First-principles data

At the r2SCAN+rVV10 level, AgCsBr$_{2}$ (Cmcm, no. 63) shows a calculated band gap of 2.5 eV.

According to r2SCAN+U, σ-Ni$_{2}$P$_{2}$O$_{7}$ (at a temperature of 600 K) has a lattice thermal conductivity within one 100 nm grain (a) of 1.9 W/(m K), a lattice thermal conductivity within one 100 nm grain (b) of 1.8 W/(m K) and a lattice thermal conductivity within one 100 nm grain (c) of 1.8 W/(m K).